Compound; Space group; Case; Functional; Remark; Result
hexagonal UIr₃B₂; P6/mmm; +0.5% uniaxial strain parallel to [0001]; r2SCAN; -; "electronic DOS in a window of about ±0.2 eV centered on the Fermi energy 0.468 states/eV per atom; spin polarization P close to the Fermi level 50.64 %; largest single-site spin moment (m_max) 2.102 μB; energy relative to the unstrained structure 0.245 meV per atom; longitudinal stress in uniaxial tension (+) or compression (−) 1.494 GPa"
tetragonal ScRhPtSn; I4̄m2; -; MVS; -; "electronic DOS in a window of about ±0.2 eV centered on the Fermi energy 0.360 states/eV per atom; mean magnitude of the group velocity on the Fermi surface 3.249 10⁵ m/s"
tetragonal Pd₂Ni₂GeTi; P4mm; -; HSE06; -; electronic DOS in a window of about ±0.2 eV centered on the Fermi energy 0.227 states/eV per atom
tetragonal Zr₃Te₂; I4/mmm; -; PBEsol; -; electronic DOS in a window of about ±0.2 eV centered on the Fermi energy 0.601 states/eV per atom
Co2PtPd; Pmmm; on the lattice of Co2PtCu; SOGGA; -; "electronic DOS in a window of about ±0.2 eV centered on the Fermi energy 1.007 states/eV per atom; mean magnitude of the group velocity on the Fermi surface 3.529 10⁵ m/s; spin polarization P close to the Fermi level -61.61 %; largest single-site spin moment (m_max) 1.747 μB; magnetocrystalline anisotropy energy E_MCA (positive favors an easy axis) 0.332 meV per atom; MAE per unit volume (positive for easy-axis anisotropy) 4.492 MJ/m³"
trigonal Nb₃CrAl₂Ge₂; P3m1; -; r2SCAN; not the ground state; "electronic DOS in a window of about ±0.2 eV centered on the Fermi energy 0.515 states/eV per atom; spin polarization P close to the Fermi level -0.27 %; largest single-site spin moment (m_max) 3.529 μB"
tetragonal YLuSb; P4/nmm; -; v2-sregTM; -; electronic DOS in a window of about ±0.2 eV centered on the Fermi energy 0.746 states/eV per atom
Rb2CoF6; Fm-3m; -2.4% uniaxial strain along [001]; AM05; -; "electronic DOS in a window of about ±0.2 eV centered on the Fermi energy 0.899 states/eV per atom; spin polarization P close to the Fermi level -100 %; largest single-site spin moment (m_max) 0.818 μB"
tetragonal MgMnAu₄Zn₂; P4/mmm; -; PBEsol; -; "electronic DOS in a window of about ±0.2 eV centered on the Fermi energy 0.355 states/eV per atom; spin polarization P close to the Fermi level -19.66 %; largest single-site spin moment (m_max) 3.787 μB"
orthorhombic NbRuCoPt; Pmmm; (001) plane strained biaxially by +3%; PBEsol; -; "electronic DOS in a window of about ±0.2 eV centered on the Fermi energy 0.919 states/eV per atom; mean magnitude of the group velocity on the Fermi surface 3.181 10⁵ m/s; energy relative to the unstrained structure 33.50 meV per atom; ⟨σ∥⟩ (tension positive) 12.25 GPa"
tetragonal Ta₄N₃; I4/mmm; -; MS-B86bl; -; electronic DOS in a window of about ±0.2 eV centered on the Fermi energy 0.302 states/eV per atom
tetragonal GeSnO₂I₂; P4mm; lattice parameters set to GeSnO₂Br₂ values; LDA; -; electronic DOS in a window of about ±0.2 eV centered on the Fermi energy 0.520 states/eV per atom
monoclinic TiPd₂CoSi₄; Pm; -; LDA; -; electronic DOS in a window of about ±0.2 eV centered on the Fermi energy 0.445 states/eV per atom
orthorhombic Al₂B₃As₃Sb₂; Imm2; under uniaxial strain of +3% in the [010] direction, other dimensions fixed; HSE06; -; electronic DOS in a window of about ±0.2 eV centered on the Fermi energy 0.035 states/eV per atom
monoclinic VMo₂S₄; C2/m; -; PBEsol; -; "electronic DOS in a window of about ±0.2 eV centered on the Fermi energy 0.569 states/eV per atom; spin polarization P close to the Fermi level -11.99 %; largest single-site spin moment (m_max) 1.112 μB"
tetragonal Fe₅GaSi₂; I4/mmm; -; LDA; -; "electronic DOS in a window of about ±0.2 eV centered on the Fermi energy 0.460 states/eV per atom; spin polarization P close to the Fermi level 15.12 %; G_Hill 149.5 GPa; E_Hill 378.7 GPa; c11 424.4 GPa; c12 198.8 GPa"
monoclinic Co₂Ge₃; C2/c; -; r2SCAN; -; electronic DOS in a window of about ±0.2 eV centered on the Fermi energy 0.395 states/eV per atom
monoclinic HgTcF₆; C2/m; shear strain of +2.25% between the [001] and [010] directions; LDA; doubtful: the average over energy may be far from the value at the Fermi level itself, and can even change the other way; electronic DOS in a window of about ±0.2 eV centered on the Fermi energy 1.507 states/eV per atom
orthorhombic LaPtAlGe; Cmcm; -1% uniaxial strain parallel to [010]; r2SCAN; -; "electronic DOS in a window of about ±0.2 eV centered on the Fermi energy 0.577 states/eV per atom; energy relative to the unstrained structure 0.558 meV per atom; longitudinal stress in uniaxial tension (+) or compression (−) -0.942 GPa"
ScSbS; P4/nmm; on the lattice of ScAsS; HSE06; doubtful: the k-mesh, or the interpolation on it, may be too coarse; electronic DOS in a window of about ±0.2 eV centered on the Fermi energy 0.081 states/eV per atom
cubic CrMn₂Ni; Fm3̄m; -; MS-B86bl; doubtful; "electronic DOS in a window of about ±0.2 eV centered on the Fermi energy 0.684 states/eV per atom; mean magnitude of the group velocity on the Fermi surface 3.262 10⁵ m/s; spin polarization P close to the Fermi level -4.87 %; largest single-site spin moment (m_max) 3.621 μB"
tetragonal Mo₂RhCo; P4/mmm; -; r2SCAN+SOC; -; electronic DOS in a window of about ±0.2 eV centered on the Fermi energy 0.526 states/eV per atom
tetragonal Y₅SiSe₄; I4/m; -; r2SCAN+D3(BJ)-ATM; -; electronic DOS in a window of about ±0.2 eV centered on the Fermi energy 0.415 states/eV per atom
Ru2Nb2C3; C2/m; -; PBEsol; -; electronic DOS in a window of about ±0.2 eV centered on the Fermi energy 0.368 states/eV per atom